Simulation summary

[r2SCAN+D3(BJ)] PaOBr₃ [C2/m, No. 12] (remark: doubtful): harmonic average of the effective mass of holes over crystal directions = 2.185 m_e
[DFT (PBEsol)] W₂HfN₃ [P3̄m1, No. 164], fixed HfNb₂N₃ cell: mean distance to the closest neighbouring atom = 2.182 Å, average W-site bond length (6 nearest neighbors) = 2.200 Å